Task: estimate the vdW-DF-cx result for neodymium hexaboride (Pm-3m).
Answer: K<sub>0</sub> 177 GPa
Experiment gives it a bulk modulus of 205 GPa (single crystal, 200 K, ultrasonic).

Q: What does BLYP give for BaO<sub>5</sub>Tm<sub>2</sub>Zn (Pnma) (remark: of the electrons alone, at long wavelengths)?
A: The refractive index (RI) is 2.09 and the optical birefringence is 0.0201.